First-principles data

When the reaction IrCp(CO)2* → Ir(CO)2* + (Cp)* on Ir(211) precovered with 7.7 CO per nm² (slab cell with a surface area of 1.82 nm²) is calculated with optB88-vdW//rev-vdW-DF2 (remark: the same calculation in rev-vdW-DF2 missed its lab check on clean surfaces' barriers; an adsorbate's ring lies on the surface, and has nearly left its metal; an adsorbed state may be short-lived; the saddle has no imaginary mode on a rigid slab), the forward activation barrier from the adsorbed reactant is 0.07 eV.
We ran rev-vdW-DF2 on the elementary step ZrBr3* → ZrBr2* + Br* on D0₂₃-type ZrAl3(110) with Al termination (remark: this method puts whole depositions too far uphill) and found that its surface reaction energy ΔE, each adsorbate in its own cell is -0.26 eV.
We ran ωB97M-V/C-PCM//B3LYP-D4 on the aqueous-phase oxidation of Si(OSiH3)(OH)2-CH3 at its Si-C bond by H2O2 with F⁻ anion (cluster model of a low-k organosilicate) (3 extra waters included explicitly, relative to the preassociated etchant at 1 M, multistep oxidation path) (remark: this method missed its lab check; the change with temperature is unreliable) and found that its base-10 logarithm of the per-bond Eyring rate in s⁻¹ at 80 °C and a pre-associated etchant concentration of 1 mol L⁻¹ is -12.3.
When the oxidative addition step from Ru(dmbd)(CO)2 and HF to RuH(dmbd)F(CO)2 (gas phase) (dmbd: 2,3-dimethylbutadiene) is calculated with PBE0-D3(BJ)//ωB97X-D3(BJ) (remark: the same calculation in ωB97M-V missed its lab check on transition metals' reaction enthalpies), the ΔrH(298 K) is -20.2 kJ mol⁻¹.
We ran r2SCAN+rVV10 on antipolar o-ZrO2 (Pbca) with 3.12% anion-site N doping compensated by V_O on 1.56% of O sites (epitaxially matched to polar-phase (111) at 0% in-plane biaxial strain, oriented to minimize its own energy, Zr32O61N2 cell) and found that its effective coordination number around Zr is 6.7, its mean bond length of zirconium atoms is 2.151 Å, its effective coordination number around O is 3.4, its mean bond length of oxygen atoms is 2.149 Å, its effective coordination number around N is 3.8 and its mean bond length of nitrogen atoms is 2.133 Å.
We ran r2SCAN-D4//ωB97X-D3(BJ) on the encounter complex in the gas-phase protolytic reaction of WO(CH3O)2F2 with CH3OH yielding WO(CH3O)3F and HF (spin multiplicity 1) (remark: not checked against measurements) and found that its enthalpy at 298 K with respect to the infinitely separated reactants is -67.9 kJ mol⁻¹.
We ran transition-state theory on HSE06-D3(BJ)//r2SCAN+rVV10 with a CCSD(T) cluster correction on the etch step (*Ge)GeH2(OH) → *GeH + GeH(OH)(g) (GeH(OH) leaving) on Ge(111):H (1 H per top Ge) (A_cell = 1.25 nm²) (remark: r2SCAN+rVV10 missed its lab check on barriers) and found that its log10(k/s⁻¹) for barrier crossing at 25 °C is -15.8, its log10(k/s⁻¹) for barrier crossing at 250 °C is -2.9 and its log10(k/s⁻¹) for barrier crossing at 600 °C is 4.0.
When interstitial C next to a vacancy of Cu in Cu3Al (Pmmn) (vacancy on the 4e Cu site, with the a axis shorter than b) is calculated with DFT (r2SCAN) (remark: not checked against measurements; a lower pair with a displaced host atom isn't counted), the defect formation energy relative to the lowest-energy C site at the Cu-rich limit where a native defect becomes spontaneous is 0.95 eV, the defect formation energy relative to the lowest-energy C site at the Al-rich limit where a native defect becomes spontaneous is 0.77 eV and the E_f − E_f,min for C sites at mid-range chemical potentials is 0.86 eV.
We ran DFT (r2SCAN) on the point defect Zn_Ti in anatase titanium dioxide (net charge 0 e) (remark: such values missed their lab check, which had only other elements; metastable, as the same atoms form a lower defect) and found that its titanium 2p initial-state chemical shift in binding energy, referenced to the perfect lattice and averaged over the 2 atoms in the lower-valued of 2 distinct sets lying 3.0 Å from the centre of the defect is -0.23 eV, its Ti 2p BE(defective) − BE(pristine), initial state only, single atom, higher-valued of 2 kinds of site at 3.0 Å from the defect centre is -0.17 eV, its initial-state ΔBE(Ti 2p) vs. defect-free crystal (single atom at r = 3.2 Å from defect center) is -0.49 eV, its initial-state Ti 2p core-level binding-energy shift relative to the perfect crystal (single atom 3.7 Å from the defect center, lower value of the 2 inequivalent sites at that distance) is -0.28 eV and its titanium 2p initial-state chemical shift in binding energy, referenced to the perfect lattice and averaged over the 2 atoms in the higher-valued of 2 distinct sets lying 3.7 Å from the centre of the defect is -0.18 eV.
When an O atom (bonded to 2 In, 1 Ga and 1 Zn; 3.45 Å from the defect) at an O vacancy with one H 2.6 Å away (charge -1; as H on metal; the missing O was bonded to 2 In and 2 Zn; the metals nearest to the vacant site are Zn at 1.6 Å, In at 1.9 Å, In at 2.1 Å, Zn at 2.5 Å and Zn at 3.5 Å) in non-crystalline In–Ga–Zn oxide with [In]:[Ga]:[Zn] = 2:1:1 is calculated with LAK on r2SCAN geometries (remark: such values missed their lab check; a learned potential made the glass; metals trap two of the electrons, and in HSE06 such forms are almost never as stable as charge +1), the NQCC C_Q for ¹⁷O is 1.38 MHz.
We ran PBEsol on r2SCAN geometries on In impurity in ruthenium monosilicide (RuSi) (Pm-3m) (element-rich limits at μi = μi(pure element) or where a vacancy formation energy reaches zero, other compounds neglected) (remark: not checked against measurements) and found that its Ru-rich equilibrium activation enthalpy of interstitial diffusion, with its most stable site as the zero of energy is 9.97 eV and its Si-rich equilibrium activation enthalpy of interstitial diffusion, with its most stable site as the zero of energy is 9.05 eV.
We ran RPBE on substitutional Al at the Σ5(210)[001] symmetric tilt grain boundary in fcc Cu (0.14 nm² of boundary per Al atom, tensile test along the boundary normal at T = 0 K, in-plane lattice constants held fixed, 30-site bicrystal, shortest in-plane dimension 3.6 Å, boundary separation 12 Å) (remark: not checked against measurements; too small to tell from the scatter between runs) and found that its relative change in theoretical tensile strength from the clean GB is 0.5 %.
We ran LAK with a full core hole on r2SCAN geometries on an O atom (neighbours Ga at 1.86 Å (which has 5 O), Ga at 1.87 Å (5 O), Ga at 2.06 Å (5 O), Zn at 2.43 Å (5 O)) in amorphous Ga-Zn-O with Ga:Zn = 5:1 (undefected host, quenched structure no. 5, broadening width 1 eV, energies corrected to reproduce the experimental peak in ZnO) (remark: not checked against measurements; a learned potential made the glass) and found that its O K-edge absorption intensity at the top of peak 1 of 2 (as a cross section) is 1.08 Mb and its O K-edge XAS peak cross-section (peak 2 of 2) is 0.61 Mb.
We ran HISS on H at an interstitial site in amorphous Sn-Zn oxide (Sn:Zn = 1:2 at. ratio) (averaged over sites) (remark: a learned potential made the glass; not checked against measurements; some of its traps are shallow in r2SCAN, and may ionise in a larger cell) and found that its (+1/−1) thermodynamic transition level below the conduction band edge is -0.23 eV, its energy separation EC − ET for the +1/-1 transition, each charge state having made any downhill hop is -0.26 eV and its position of the (+1/-1) defect level below the bottom of the conduction band (hydride centres only in the -1 state) is -0.53 eV.
We ran PBEsol on r2SCAN+rVV10 geometries on perovskite-type SrTiO3 in which calcium replaces 4 of the strontium atoms in 8 formula units (single SQS, (111) film under +2% biaxial strain, space group P1, pseudocubic axes a ≤ b ≤ c) (remark: this method missed its lab check) and found that its electronic contribution to the permittivity along a is 5.99, its clamped-ion permittivity along the b axis is 5.85 and its high-frequency relative permittivity parallel to the c axis is 5.41.
We ran r2SCAN-D4/SMD//B3LYP-D4 on aqueous OH⁻-induced Ge–Ge bond cleavage in Ge(OGeH3)2(GeH3)–GeH3, a cluster model for germanium beneath its native oxide (3 extra explicit H2O, [etchant] = 1 M, associative pathway) (remark: this method missed its lab check) and found that its free energy of the pre-reaction complex with respect to the isolated reactants at 25 °C is 29.7 kJ mol⁻¹, its Gibbs free energy of the first transition state (Ge-O bond formation) relative to the separated reactants at 25 °C is 37.8 kJ mol⁻¹, its Gibbs free energy at 25 °C of adduct intermediate Int1 referenced to the infinitely separated reactants is 24.9 kJ mol⁻¹, its Gibbs free energy of TS2 (Ge–Ge bond cleavage) relative to the separated reactants at 25 °C is 57.4 kJ mol⁻¹, its ΔG of the second intermediate vs. separated reactants (bond broken, new group bound to the center, 25 °C) is 45.4 kJ mol⁻¹ and its Gibbs energy ΔG of transition state 3 (hydrogen transfer step) with respect to infinitely separated reactants at 25 °C is 56.6 kJ mol⁻¹.